Calculated properties

| Crystal | Symmetry | Functional | Result | experiment |
|---|---|---|---|---|
| CoSc(BO3)2 | R-3 | r2SCAN, at 300 K with vibrations | volume at 300 K with vibrations by r2SCAN 8.98 Å³ per atom | - |
| beta-uranium disilicide | P6/mmm | DFT (r2SCAN) | density 8.83 g/cm³; energy above competing phases 6 meV/atom; cohesive energy 5.35 eV/atom; states at Fermi level 0.68 per eV per atom | density 9.25 g/cm³ (β, hexagonal, X-ray) |